Calculated properties

Task: estimate the DFT (r2SCAN) result for NaCu2SbS4 (I-42m).
Answer: volume per atom 22 Å3/atom

Q: What does a fit to the RPA's screening (on r2SCAN's bands) give for B1 CsI?
A: The reciprocal screening length is 1.11 Å⁻¹.

Q: What does r2SCAN, static, by perturbation theory give for Li₄AgI₅ (I-4)?
A: The zero-frequency second-order non-linear optical coefficient d of the powder is 0.83 pm/V and the static SHG d_max (parallel polarizations) is 1.14 pm/V.

Task: estimate the r2SCAN+rVV10 result for LaF₃ (P6₃/mmc).
Answer: calculated E_g 6.8 eV
Measurements on LaF3 (P-3c1) find a band gap of 9.7 eV.

Q: What does DFT (r2SCAN) give for NiBe₄Al (F-43m)?
A: The total magnetic moment per atom is 0.0 μB/atom.

Q: What does DFT (r2SCAN) give for Ba₃CdSn₂ (P-3m1)?
A: The mass per unit volume is 5.54 g/cm3, the energy above the lowest-energy combination of other phases is 110 meV per atom, the energy of cohesion is 2.89 eV atom⁻¹ and the Fermi-level density of states is 0.47 per eV per atom.

Q: What does DFT (PBE) give for Nb5MoRhGa (Pmm2)?
A: The total magnetic moment per atom is 0.0 μB/atom.

Task: estimate the DFT (r2SCAN) result for CuFeTeS (I2₁2₁2₁).
Answer: largest atom-resolved magnetic moment 3.30 Bohr magnetons, saturation magnetisation μ_0M_s 0.00 T and energy by which FM order is favored over the best competing order -282.6 meV per magnetic atom

Q: What does DFT (PBE) give for La₂Cu₂I (P-6m2)?
A: The volume per atom is 28 Å3/atom.

Task: estimate the r2SCAN+rVV10 result for BaRhSi (P4/nmm).
Answer: mass per unit volume 5.32 g/cm3 and energy of cohesion 5.12 eV atom⁻¹

Q: What does r2SCAN+U give for thortveitite-type Cd₂V₂O₇?
A: The calculated E_g is 2.9 eV.

Task: estimate the r2SCAN+rVV10 result for KCuS (Pnma).
Answer: total magnetic moment per atom 0.0 μB/atom

Q: What does DFT (r2SCAN) give for GdOsB₄ (Pbam) (remark: the magnetic order is undecided)?
A: The total magnetic moment per atom is 0.0 μB/atom.

Q: What does hybrid DFT (HSE06) give for Li5CuSe3 (Imm2)?
A: The calculated min. direct gap is 3.17 eV, the mass per unit volume is 3.58 g/cm3 and the energy above the lowest-energy combination of other phases is 3 meV per atom.

Q: What does r2SCAN+U give for KFe(SeO₄)₂ (C2/m)?
A: The calculated E_g is 2.7 eV.

Task: estimate the DFT (r2SCAN) result for HgNpO₄ (Cmmm).
Answer: bulk elastic modulus 72 GPa

Q: What does DFT (PBE) give for ZrCoSn (P-62m)?
A: The bulk elastic modulus is 140 GPa.

Q: What does r2SCAN+rVV10 give for PtS₂Br₆ (P-1)?
A: The lattice energy (E_latt) is 243.8 kJ/mol.

Task: estimate the DFT (PBE) result for PO₂ (R3m).
Answer: volume per atom 19 Å3/atom

Task: estimate the DFT (PBE) result for Fe₃P (Pnma).
Answer: formation enthalpy -0.3 eV atom⁻¹
Experiment gives Fe3P (tetragonal, I-4) a formation enthalpy of -163 kJ/mol.

Q: What does r2SCAN+U give for CrV4O6 (P1)?
A: The total magnetic moment per atom is 0.0 μB/atom.

Q: What does DFT (r2SCAN) give for Ti₅V₂Re (I4/mmm)?
A: The volume per atom is 16 Å3/atom.

Q: What does DFT (r2SCAN) give for BaCaTi2O6 (R3)?
A: The mass per unit volume is 4.99 g/cm3, the energy above the lowest-energy combination of other phases is 44 meV per atom and the energy of cohesion is 6.44 eV atom⁻¹.

Q: What does DFT (PBE) give for Nb₂Mn₃Ir₅ (P4/m)?
A: The formation enthalpy is -0.4 eV atom⁻¹.